First-principles data

gaseous TiCl4(thf), name: tetrachloro(tetrahydrofuran)titanium
functional: ωB97M-V//ωB97X-D3(BJ)
Cl 3p share of the orbital emptied by vertical ionization: 97 %
root-mean-square radius of the orbital emptied by vertical ionization: 2.1 Å

hexagonal GaN, Si–Sc defect pair (SiGa–ScGa), charge +1
functional: r2SCAN
Bader charge of N (mean over 2 atoms 3.5 Å from the defect's centre): -1.65 e
Bader charge of Ga (one atom 3.5 Å from the defect's centre): 1.62 e
Bader charge of Ga (one atom 3.6 Å from the defect's centre): 1.61 e
Bader charge of Ga (mean over 4 atoms 4.2 Å from the defect's centre): 1.62 e
Bader charge of Ga (one atom 4.8 Å from the defect's centre): 1.62 e

CH₃C(C)NCCH₂ adsorbed on Al/Cu-terminated η2-CuAl(001) (axes b < c < a)
functional: optB88-vdW//rev-vdW-DF2
remark: the same calculation in rev-vdW-DF2 missed its lab check
formation energy (against CH4(g), NH3(g) and H2(g)): 5.62 eV

TiSi2 [Fddd], interstitial P, most stable site, P taken from P2 gas
functional: PBEsol on rescaled r2SCAN geometries
remark: not checked against measurements; the lowest interstitial has a host atom off its site, which may take a high barrier to reach; in the undisturbed crystal it would dissolve less, bind to vacancies more strongly and perhaps move faster
solution energy (without zero-point energy): 0.90 eV
solution energy (with zero-point energy from r2SCAN): 0.93 eV

cleavage of the Si–O bond by aqueous HF₂⁻ in the SiH₂(GeH₃)-OH cluster model of SiGe, 3 further explicit waters, etchant at 1 mol/L, associative path
functional: ωB97M-V/SMD//B3LYP-D4
remark: this method missed its lab check
Gibbs energy of the reactant complex relative to the separated reactants (25 °C): 20.9 kJ/mol
Gibbs energy of the first intermediate relative to the separated reactants (adduct, 25 °C): 30.4 kJ/mol
Gibbs energy of the second transition state relative to the separated reactants (2 H transfers, 25 °C): 40.8 kJ/mol
Gibbs energy of the second intermediate relative to the separated reactants (adduct, 25 °C): 15.2 kJ/mol
Gibbs energy of the product complex relative to the separated reactants (25 °C): -9.0 kJ/mol

diffusion of the pair of substitutional Co and a vacancy on Cu sites along the (112)[1-10] symmetric tilt grain boundary in θ-CuAl2
functional: r2SCAN
remark: not checked against measurements
segregation energy from the same defect in bulk CuAl2 (negative if bound): -1.18 eV

A-La₂O₃, substitutional Ti on the La site (TiLa), charge +2, spin 1/2, about Cs symmetry, nucleus: Ti with 4 O at 1.82 to 1.84 Å, part of the defect, 3.32 Å from the atom with the most spin
functional: HSE06
remark: transition-metal guests' couplings missed their lab check
principal ⁴⁷Ti hyperfine value (smallest in size): 0.58 MHz
principal ⁴⁷Ti hyperfine value (middle in size): 0.84 MHz
principal ⁴⁷Ti hyperfine value (largest in size): 0.88 MHz
core-polarization part of the isotropic ⁴⁷Ti hyperfine coupling: -0.34 MHz

amorphous indium gallium zinc oxide with an atomic ratio of In:Ga:Zn = 1:3:6, O atom (bonded to 2 In and 2 Zn; 2.78 Å from the defect) at an O vacancy holding two H (charge +2; as one H on metal and a hydroxyl; the missing O was bonded to 3 In and 1 Zn; nearest metals In at 2.2 Å, In at 2.4 Å, Zn at 2.5 Å, In at 3.1 Å and In at 3.2 Å)
functional: r2SCAN
remark: such values missed their lab check; a learned potential made the glass
quadrupole coupling C_Q of ¹⁷O: 3.12 MHz
field-gradient asymmetry η: 0.17

Mo₃Si [#223], interstitial Sb diffusion
functional: PBEsol on r2SCAN geometries
remark: not checked against measurements
migration barrier (in all three dimensions): 3.08 eV
solution energy at the highest saddle (against bulk Sb): 10.67 eV
energy of the true interstitial above the lowest form, where it takes a host atom's site: 1.92 eV
migration barrier as a true interstitial, never resting on a host atom's site: 1.16 eV

O2 adsorbed on bare Nb(110), coverage 0.81 per nm², reacted: split into 2 × O (on Nb), 1 O-O bond opened
functional: r2SCAN+rVV10
nonlocal dispersion term of the adsorption energy: -0.16 eV

cubic Y₂O₃ [#206], N–Ge defect pair (NO–GeY), charge +1, C1 symmetry, local vibrational mode: the highest of 4
functional: PBEsol at r2SCAN's lattice
remark: its lab check passed, but had no case like this
harmonic wavenumber: 643 cm-1

HfZrO₄ [#7], vacancy–La defect pair (VO–LaHf), polar orthorhombic phase, Hf and Zr in alternate (001) planes, charge +2, spin 1/2, on the O site with 2 Hf and 1 Zr at a mean 2.11 Å, about C1 symmetry, nucleus: O with 2 Hf at 2.05 to 2.12 Å and 1 Zr at 2.16 Å, 2.68 Å from the atom with the most spin
functional: r2SCAN on HSE06 geometries
remark: the defect's images may have set the spin's place; in a test radical the isotropic part was over 25% off the all-electron value
isotropic ¹⁷O hyperfine coupling a: -9.68 MHz
axial ¹⁷O hyperfine coupling b (A∥ = a + 2b): -9.80 MHz

O_i point defect near the interface of a-ZrO₂ on a-Al₂O₃, 0.9 Å into the amorphous Al2O3 from interface 1, bonded to 2 Al + 1 Zr at charge +2, bonded to 3 Al at charge -2
functional: HSE06
remark: one site in one model; its depth differs with its charge
net spin moment (charge state -2): 0.00 μB
length of the O atom's shortest bond, to Al (charge state -2): 1.776 Å
intrinsic atomic orbital (IAO) charge of the O atom (charge state -2): -0.91 e

initially bare Pd(100), after adsorbing 3.3 Cl per nm², reaction 1/2 Cl2(g) → Cl(surface), 1.21 nm² cell
functional: r2SCAN+rVV10
remark: this method missed its lab check; its electronic state is in doubt; r2SCAN+rVV10's magnetism here may be an artefact
mean reaction energy (from zero up to this coverage): -2.40 eV
mean reaction energy (from 0.8 per nm² up to this coverage): -2.40 eV

4H-SiC, Sc–Be defect pair (ScSi–BeSi), 4H polytype, charge 0, spin 1/2, on the quasi-cubic site of Si and the quasi-cubic site of Si, about C1 symmetry, nucleus: Be with 4 C at 1.76 to 1.91 Å, part of the defect, 1.91 Å from the atom with the most spin
functional: HSE06
isotropic ⁹Be hyperfine coupling a: 0.20 MHz
axial ⁹Be hyperfine coupling b (A∥ = a + 2b): -1.74 MHz
net spin on the atom (in its Voronoi cell): 0.116 electrons
net s spin on the atom (in its PAW sphere): 0.001 electrons
net p spin on the atom (in its PAW sphere): 0.044 electrons

V_C near the SiO₂/4H-SiC(1-100) interface, 0.2 Å into the 4H-SiC from interface 2, at a site bonded to 1 O + 3 Si
functional: HSE06
remark: one site in one model; the defect moves or rebonds away from this site; includes a wider rearrangement of the stack; this method missed its lab check; includes rebonding
mass-weighted displacement ΔQ between the charge states (+2/0): 13.0 amu^½ Å

Rh(CH₂CHCH₂)(CO)₂* + O* -> Rh(CH₂CHCH)(CO)₂* + OH* on Rh (111)
functional: harmonic transition-state theory on RPBE//rev-vdW-DF2
remark: a ligand is bound by another atom than usual
log10 of the backward rate constant in s⁻¹ (300 °C, per site at unit coverages): 3.2

clean Si(100)-p(2×2) with buckled dimers, band of the skeletal bend at CH2 bonded to C and N (one mode per cell) at the reacting site after the step Hf(NEtMe)4 → Hf(NEtMe)3* + NEtMe*, 1.2 nm² cell
functional: r2SCAN+rVV10
remark: not checked against measurements; the product may have lower forms
infrared intensity (per cell, field normal to the surface): 0.3 km/mol

vacancy-compensated Tb-doped Pca2₁ HfO₂, Tb on 6.25% of cation sites and vacancies on 1.56% of O sites, stress-free, one quasi-random Hf30Tb2O63 cell, uniform polarization reversal with the polar and spacer layers swapping roles
functional: HSE06 on r2SCAN+rVV10 geometries
remark: another path to the same state is lower; 4f levels left out
calculated band gap (at the transition state): 5.10 eV

aqueous-phase conversion of [La(SO₄)(H₂O)₈]⁺ to [La(SO₄)(OH)(H₂O)₆] with release of H₂O and H⁺, ligand, in any protonation state: sulfate
functional: PBE0-D3(BJ)/SMD//B3LYP-D4 with 12 explicit outer waters
remark: the same calculation in ωB97M-V/SMD missed its lab check; the method's mean absolute error on like measurements is 2.2 log units
pKa at 25 °C: 5.4

NbSi₂ [#180], Pt diffusion via vacancies, on Si's site, paired with a vacancy of Si
functional: optB86b-vdW on r2SCAN geometries
remark: not checked against measurements
solute-vacancy binding energy (positive if they attract): 0.32 eV

aqueous cleavage of the Si-Ge bond of Si(OH)2-Ge on an edge of a ten-atom cage cut from silicon and capped with H, as on a (100) face, with Si elsewhere (a cluster model of SiGe) by HF2⁻, 3 further explicit waters, etchant at 1 mol/L, associative path
functional: PBE0-D3(BJ)/SMD//B3LYP-D4
remark: this method missed its lab check
Gibbs energy of the product complex relative to the separated reactants (25 °C): -51.8 kJ/mol

ZnO(10-10) (wurtzite, clean surface), C atom (in C5H7O2; bonded to 3 H and C; one of 2 alike) of reacted acetylacetone (enol) (split into C5H7O2 (on Zn) and H (on O)), coverage 0.75 per nm²
functional: r2SCAN on r2SCAN+rVV10 geometries
remark: other products may be lower
Bader charge of C (ground state): -0.03 e
Bader charge of C (with the core hole, counting its charge): -1.13 e
adsorbate's gain of Bader electrons with the core hole (which overstates the charge transfer): 0.14

Ti₂AlN [#194], Ag diffusion via vacancies, on Al's site, paired with a vacancy of Al
functional: PBEsol on r2SCAN geometries
remark: the same calculation in r2SCAN missed its lab check
activation energy of diffusion at a fixed vacancy concentration: 0.81 eV